Simulation summary

With PBEsol+DMFT, we obtain for HfFe6Ge4Si2 [P6/mmm, no. 191] a maximum PM-phase persistent d-shell moment of 0.872 μB and a largest instantaneous d-electron local moment of 1.867 μB.
With optB88-vdW, we obtain for a (11-20) slab of LaAg2Zn intermetallic [R-3m, no. 166] (11.4-Å-thick slab) (remark: doubtful: it includes the strain energy of another functional's geometry) an E_surf of 0.99 J/m2.
With HSE06, we obtain for Hf5C4N [Immm] a calculated band gap of 0.00 eV.
With PBEsol, we obtain for a (100) slab of Ni2AuZn intermetallic [I-4m2, no. 119] (5.6-Å-thick slab) a density of states within about 0.2 eV of the Fermi energy of 1.310 states/eV per atom.
With HSE06, we obtain for a (001) slab of elemental chromium (Cr) [Pm-3n, no. 223] (12.9-Å-thick slab) a calculated band gap of 0.00 eV. In the lab, bulk Cr (bcc, Im-3m) shows a band gap of 0 eV (a metal, no gap).
Calculations on Ga3As2Sb [P-4m2, no. 115] with OFR2 yield a calculated gap between the highest occupied and lowest unoccupied levels of 0.161 eV.
With r²SCAN, we obtain for the (010) surface of CsHg2InSe4 [I222] (12.6 Å film) an E_vac − E_VBM of 5.93 eV.
With HSE06, we obtain for the (110) surface of ScInMnSe3 [Cmcm] (7.4 Å film) (remark: not the ground state; doubtful) a calculated band gap of 1.00 eV.
Calculations on a (010)-oriented AuAsTe4 surface [C2/m, no. 12] (6.3-Å-thick slab) with HSE12s (remark: doubtful: this k-mesh is coarse for a metal) yield an E_vac − E_CBM of 4.99 eV.
Calculations on a (001) slab of silver antimony disulfide (AgSbS2) [P2/c, no. 13] (16.2-Å-thick slab) with PBEsol yield an E_surf of 0.27 J/m2.
Calculations on MoWSi2Ge2 [Cmmm, no. 65] with PBEsol+DMFT yield a maximum PM-phase persistent d-shell moment of 0.000 μB, a largest instantaneous d-electron local moment of 1.687 μB and a quasi-particle mass in units of the bare band mass of 1.033.
Calculations on a (10-10) slab of scandium gallium oxide Sc3GaO [P6_3/mmc, no. 194] (5.3-Å-thick slab) with HSEsol (remark: doubtful: it includes the strain energy of another functional's geometry) yield an E_surf of 1.36 J/m2.
Calculations on a (101) slab of lanthanum palladium oxide La2PdO2 [I4/mmm, no. 139] (11.3-Å-thick slab) with HSEsol yield an E_vac − E_CBM of 2.01 eV.
With r²SCAN, we obtain for Ba2Mg2BiSbH2 [P2_1/m, no. 11] a mean separation ⟨d⟩ between antimony and its 4 closest neighbors of 2.899 Å.
With HSE12, we obtain for a neutral Al(P) center (site 2 of 4) in GaAl4P4As [Cm, no. 8] (30 atoms/cell) a calculated maximum gap around the Fermi energy of 0.516 eV, a calculated gap between the highest occupied and lowest unoccupied levels of 0.000 eV, a total magnetic moment per cell of 2 μB and a highest spin moment of any atom of 0.233 μB.
Calculations on a neutral Mo(i) center in K2MoO3S [C2/m, no. 12] (28 atoms/cell) with WC yield a total magnetic moment per cell of 2 μB and a highest spin moment of any atom of 1.566 μB.
Calculations on Cd substituting for Ca (next to 3 Ca, 1 Mg and 12 Pd) in Ca3MgPd8 [R3m] (1 in 12) with PBEsol (remark: doubtful) yield a density of states within about 0.4 eV of the Fermi energy of 0.607 states/eV per atom.
Calculations on a Mo(Fe) center in NbFe2 intermetallic [Fd-3m, no. 227] (1/16 substitution) with TM yield a density of states within about 0.4 eV of the Fermi energy of 1.165 states/eV per atom, a DOS spin polarization near E_F of -3.72 %, a total magnetic moment per cell of 17.84 μB and a highest spin moment of any atom of 1.493 μB.
With HSE06, we obtain for a P(Ge) center (site 1 of 4) in Ge2Si [P-3m1, no. 164] (1/24 substitution) a calculated maximum gap around the Fermi energy of 0.786 eV and a calculated gap between the highest occupied and lowest unoccupied levels of 0.000 eV.
Calculations on MgAg2SiSSe3 [Cm, no. 8] with r²SCAN yield an average volume per atom of 24.2 A^3/atom.
With r²SCAN+SOC, we obtain for Hf substituting for Zr (site 1 of 2) in ZrCuGa [P-6m2] (1 in 12) a density of states within about 0.4 eV of the Fermi energy of 0.391 states/eV per atom.
With PBEsol+DMFT, we obtain for a Zn(Al) center (site 1 of 4) in NiCu3Al2 intermetallic [P3m1, no. 156] (8.33% Zn doping) a maximum PM-phase persistent d-shell moment of 0.249 μB and a largest instantaneous d-electron local moment of 0.997 μB.
With r²SCAN, we obtain for a (100) slab of silver indium gallium telluride Ag2InGaTe4 [I-42m, no. 121] (15.7-Å-thick slab) an E_surf of 0.49 J/m2.
With r²SCAN+rVV10, we obtain for Cr substituting for Mo (next to 4 S and 2 Se) in Mo2V2S3Se5 [Pm] (1 in 4) (remark: doubtful: the cells may be in different spin or electronic states, so their differences needn't come from the stated change) a density of states within about 0.4 eV of the Fermi energy of 0.367 states/eV per atom and a total magnetic moment per cell of 3.285 μB.
With PBEsol, we obtain for a (010)-oriented InAl4As3Sb2 surface [Cm, no. 8] (6.3-Å-thick slab) an E_vac − E_VBM of 5.17 eV.
Calculations on K2Cd2STeSe [Cm, no. 8] with r²SCAN yield an arithmetic mean of the Voigt and Reuss shear moduli of 9.02 GPa, an isotropic Young's modulus in the Voigt–Reuss–Hill (VRH) scheme of 23.65 GPa, an energy relative to the composition-weighted average of K2Cd2STe2 and K2Cd2SSe2 in their C2/m forms of 6.062 meV/atom, a Poisson's ratio (Hill) of 0.311, a longitudinal acoustic velocity (polycrystalline average) of 2.850 km/s and a transverse acoustic velocity v_T in polycrystalline form of 1.492 km/s.
Calculations on a (110) slab of TiRuRhAl intermetallic [F-43m, no. 216] (10.6-Å-thick slab) with r²SCAN-L (remark: doubtful: it includes the strain energy of another functional's geometry) yield an E_surf of 2.44 J/m2.
Calculations on a Sc(W) center in tungsten titanium oxide WTi2O6 [C222, no. 21] (1/4 substitution) with r²SCAN yield a density of states within about 0.4 eV of the Fermi energy of 0.182 states/eV per atom, a DOS spin polarization near E_F of 47.48 %, a total magnetic moment per cell of 4.999 μB and a highest spin moment of any atom of 0.540 μB.
Calculations on a (010) slab of scandium iron carbide Sc2FeC2 [C2/m, no. 12] (9.2-Å-thick slab) with PBEsol+DMFT yield a maximum PM-phase persistent d-shell moment of 0.843 μB, a largest instantaneous d-electron local moment of 1.921 μB and a quasi-particle mass in units of the bare band mass of 1.777.
Calculations on MnFe5Ni4 [Pmmm] with PBEsol (remark: doubtful) yield a unit-cell parameter a of 2.460 Å, a unit cell dimension b of 3.529 Å, a c of 12.30 Å, a crystal density of 8.848 g/cm^3, an avg. NN distance r_NN of 2.452 Å and a mean separation ⟨d⟩ between iron and its 12 closest neighbors of 2.472 Å.
Calculations on the (11-20) surface of HfZrNb2N4 [P3m1] (4.6 Å film) with PET-MAD-S 1.6 (machine-learned potential) yield an E_surf of 2.71 J/m2.
With LDA, we obtain for a (11-20) slab of lithium zinc nitride Li4ZnN2 [R-3m, no. 166] (3.6-Å-thick slab) an E_vac − E_VBM of 3.15 eV.